First-principles data

- Zn5SSe4 (R3m): PBEsol (remark: doubtful) static permittivity 10.1
- Ca3VO4 (Cmmm): HSE06 (remark: not the ground state) density 3.841 g/cm³, mean distance to the nearest neighbour 2.303 Å, lattice constant a 6.563 Å, lattice constant b 9.322 Å, lattice constant c 3.324 Å, mean distance from Ca to its 6 nearest neighbours 2.354 Å
- BaMg2AgGa (I4mm): PBEsol (remark: doubtful: it relaxed to a cell whose proportions differ from the given one's by over 8%) volume 25.4 Å³/atom
- NaSc2BiO6 (R3): MACE-MPA-0 (machine-learned potential) bulk modulus 118 GPa
- MoZnInF6 (P312): mBEEF volume 17.5 Å³/atom
- Cs3KAu2P2 (Pm): MS1 hole mass (harmonic mean over directions) 1.311 m_e
- CsPbBr3 (R-3c), -3% biaxial strain in the (0001) plane: ωB97X calculated band gap 6.53 eV
- SrNiAuZn (R3m): BLYP energy of formation -0.48 eV/atom
- TaW2B6 (R-3m): HSE06 volume 8.8 Å³/atom
- BaAlGaSn2 (I-4m2): HSE06 (remark: doubtful: it includes the strain energy of another functional's geometry) energy of formation -0.32 eV/atom
- cubic ZnS, -2% biaxial strain in the (111) plane: HSEsol calculated band gap 3.27 eV; vs measured: unstrained ZnS (β, zincblende, F-43m): band gap 3.84 eV
- Mo3WN2 (Pmm2), +1% uniaxial strain along [001]: PBEsol (remark: without LO-TO splitting) top optical phonon 583 cm-1
- Ge2Si (Imm2): r2SCAN calculated band gap 0.74 eV
- Sc3GaO6 (R-3): HSE06 calculated band gap 6.27 eV
- MoCo (P4/mmm), +2% biaxial strain in the (001) plane, other dimensions held: TPSS calculated band gap 0.00 eV
- CuSiBiS (R3m): r2SCAN volume 23.2 Å³/atom
- NaVOCl4 (C2): BEEF-vdW lowest optical phonon at the zone centre (negative if imaginary) 57.42 cm⁻¹
- NbIr2Al (Fm-3m): PBEsol (remark: without LO-TO splitting) top optical phonon 274 cm-1
- InAl4P5 (Imm2): rev-vdW-DF2 hole mass (harmonic mean over directions) 0.465 m_e
- Nb2RuN (P-6m2): HSE06 density of states within about 0.2 eV of the Fermi level 0.799 states/eV per atom, mean Fermi velocity 3.236 10⁵ m/s
- BeZnPbSiAs4 (I-4): PBEsol (remark: without LO-TO splitting) top optical phonon 477 cm-1
- Nb2Ru5Ir (Amm2): PET-MAD-S 1.6 (machine-learned potential) (remark: without LO-TO splitting) top optical phonon 242 cm-1
- Mg2ScPd3 (P4/mmm), +3% uniaxial strain along [110]: r2SCAN (remark: without LO-TO splitting) top optical phonon 313 cm-1
- CoS (P4/nmm): HISS calculated band gap 0.00 eV
- IrCu2 (P-62m): PBEsol elastic constant C33 432.4 GPa, elastic constant C44 12.02 GPa, Poisson's ratio (Hill average) 0.426
- Ca3SiF2 (Cmcm): HSE06 (remark: doubtful) hole mass (harmonic mean over directions) 0.466 m_e
- Au2CaSiS4 (Pmn21): PET-MAD-S 1.6 (machine-learned potential) lowest optical phonon at the zone centre (negative if imaginary) 25.69 cm⁻¹
- TbGeBi (Cmcm): PBEsol volume 24.7 Å³/atom
- Cu2Ag (Fd-3m): LDA bulk modulus 160 GPa
- Au2Bi2O2SSe (P4mm): SevenNet-0+D3(BJ) (machine-learned potential) (remark: without LO-TO splitting) top optical phonon 435 cm-1
- MnFe2Co (R-3m): HISS volume 13.9 Å³/atom
- Pt3Pd3Ag3In2Si (Cmm2): PET-OMat-S (machine-learned potential) shear modulus (Hill average) 14.04 GPa, Young's modulus (Hill average) 40.58 GPa, Poisson's ratio (Hill average) 0.445, longitudinal speed of sound in a polycrystal 3.401 km/s, transverse speed of sound in a polycrystal 1.070 km/s, elastic Debye temperature 141.8 K